First-principles data

1. reaction Ru(EtCp)(dmpd)* → Ru(cyclo[C(CHCH3)CHCHCHCH])(dmpd)* + H* on Ru(0001) precovered with 5.0 O per nm², 1.59 nm² cell, dmpd: 2,4-dimethylpentadienyl: harmonic transition-state theory on rev-vdW-DF2 (remark: this method missed its lab check on clean surfaces' barriers; the barrier may be too high, as the path starts above the reactants' lowest state; may be too fast, as any rise to the separated fragments isn't counted) lg(k_fwd/s⁻¹) at 200 °C 6.3, lg(k_fwd/s⁻¹) at 300 °C 7.3, lg(k_fwd/s⁻¹) at 400 °C 8.1
2. reaction Mo(Cp)* → Mo(cyclo[CCHCHCHCH])* + H* on Mo(111): harmonic transition-state theory on r2SCAN+rVV10//rev-vdW-DF2 (remark: the same calculation in rev-vdW-DF2 missed its lab check on barriers) lg(k_fwd/s⁻¹) at 200 °C 0.4, lg(k_fwd/s⁻¹) at 300 °C 2.6, lg(k_fwd/s⁻¹) at 400 °C 4.1, base-10 logarithm of the per-site reverse rate constant in s⁻¹ at 300 °C and unit coverages 3.0